Calculated properties

Compound, Symmetry, System, Method, Result
ordered GeSe0.25S0.75, "Cm, #8", -, r2SCAN+rVV10, ΔE_mix vs. P3m1 GeS and P3m1 GeSe 4.071 meV/atom
CaPt2O4, "P42/mmc, #131", "neutral platinum vacancy (V_Pt), 28-atom cell", r2SCAN+SOC, average DOS within approximately ±0.4 eV of the Fermi level 0.631 states/eV per atom